DFT results

HSE06 on r²SCAN+rVV10 geometries gives a one-layer AlInS2Se sheet isostructural with α-In2Se3, atomic layers S-Al-Se-In-S counted from the bottom (polar initial geometry, 4-coordinated metal lower and 6-coordinated metal upper, then relaxed) (remark: not checked against measurements; another form is lower than the polar one) an out-of-plane 2D polarization (positive upward) of -16.84 pC/m and an electrostatic potential step (vacuum above minus below) of -1.902 V.